According to PET-OMAD-S (machine-learned potential), the Sb2 Sn1 Sr2(100) surface (space group No. 127) (16.4-Å-thick slab) has a γ$_{surf}$ of 0.44 J/m2.
According to DFT-HSE06, the Ga2 In1 Sn1(101) surface (space group No. 129) (12.3-Å-thick slab) (remark: doubtful: it includes the strain energy of another functional's geometry) has a γ$_{surf}$ of 0.33 J/m2.
At the DFT-HSE06 level, the Br1 Cl1 Pb1(110) surface (space group No. 62) (7.8-Å-thick slab) shows a γ$_{surf}$ of 0.11 J/m2.
At the SevenNet-l3i5+D3(BJ) (machine-learned potential) level, the (100) surface of YHOSe (space group P21/m) (15.4 Å film) shows a γ$_{surf}$ of 0.63 J/m2.
According to DFT-PBEsol, the (001) surface of Au8InSn2 (space group C2/m) (19.3 Å film) (remark: doubtful: the cells may differ in a second way, such as a distortion that only some of them made, so their differences needn't come from the stated change) has a γ$_{surf}$ of 0.62 J/m2.
According to mBEEF, the Al2 Ir1 Ru3 Ta2(110) surface (space group No. 99) (10.8-Å-thick slab) (remark: doubtful: it includes the strain energy of another functional's geometry) has a γ$_{surf}$ of 2.22 J/m2.
At the DFT-PBEsol level, the As3 In4 P1(100) surface (space group No. 31) (8.5-Å-thick slab) shows a γ$_{surf}$ of 0.59 J/m2.
At the DFT-r2SCAN level, the CsCl-type thorium monoselenide(110) surface (15.3-Å-thick slab) shows a γ$_{surf}$ of 1.09 J/m2.
At the HSE03 level, the N5 Ti1 Zr4(110) surface (space group No. 87) (5.0-Å-thick slab) (remark: doubtful: it includes the strain energy of another functional's geometry) shows a γ$_{surf}$ of 2.28 J/m2.
According to DFT-r2SCAN, the C2 Mo2 V1(11$\bar{2}$0) surface (space group No. 166) (5.9-Å-thick slab) has a γ$_{surf}$ of 3.05 J/m2.
According to DFT-r2SCAN, the Ge2 La3 Ni2(100) surface (space group No. 71) (8.5-Å-thick slab) has a γ$_{surf}$ of 1.14 J/m2.
According to SevenNet-l3i5 (machine-learned potential), the Al1 La1 Zn1(001) surface (space group No. 62) (11.2-Å-thick slab) has a γ$_{surf}$ of 0.95 J/m2.